{"compound": "W diffusion along the Σ5 (001) twist grain boundary in bcc Mo", "method": "RPBE", "remark": "the same calculation in r2SCAN missed its lab check", "energy change on segregation from the lowest-energy site in bulk Mo (negative if energetically favourable) [eV]": 0.03}